Simulation summary

1. tetragonal RhSrGe2Si (I4mm, #107): vdW-DF3-opt2 D(E) averaged from about 0.4 eV below to about 0.4 eV above E_F 0.370 states/eV per atom
2. hexagonal W3BaSe3 (P6_3/m, #176): DFT-r2SCAN (remark: doubtful) D(E) averaged from about 0.4 eV below to about 0.4 eV above E_F 0.337 states/eV per atom
3. monoclinic ZnMg11Ba (C2/m, #12), neutral barium vacancy (V_Ba), 52-atom supercell: r²SCAN+SOC D(E) averaged from about 0.4 eV below to about 0.4 eV above E_F 0.437 states/eV per atom
4. tetragonal Zn3Au2Nb (P4/mmm, #123), neutral niobium vacancy (V_Nb), 24-atom supercell: DFT-HSE06 D(E) averaged from about 0.4 eV below to about 0.4 eV above E_F 0.385 states/eV per atom
5. monoclinic Pt7Ba3B2 (C2/m, #12), carbon-for-boron substitution (C_B), 1/6 substitution: r²SCAN+SOC D(E) averaged from about 0.4 eV below to about 0.4 eV above E_F 0.314 states/eV per atom
6. hexagonal Zr3CN2 (P-6m2, #187), silicon-for-carbon substitution (Si_C), 1/6 substitution: DFT-PBEsol D(E) averaged from about 0.4 eV below to about 0.4 eV above E_F 0.280 states/eV per atom
7. orthorhombic Co2RhW (Amm2, #38), neutral rhodium antisite on the tungsten site (Rh_W) (site 1 of 2), 32-atom supercell: HSE03 D(E) averaged from about 0.4 eV below to about 0.4 eV above E_F 0.469 states/eV per atom, spin polarisation near the Fermi level 5.23 %, net μ_spin per cell 23.89 Bohr magnetons, max. atomic spin moment m_s 1.917 Bohr magnetons
8. monoclinic GaRh5Y6 (C2/m, #12), neutral yttrium vacancy (V_Y) (next to 2 Ga, 6 Rh and 6 Y), 24-atom supercell: DFT-r2SCAN D(E) averaged from about 0.4 eV below to about 0.4 eV above E_F 0.581 states/eV per atom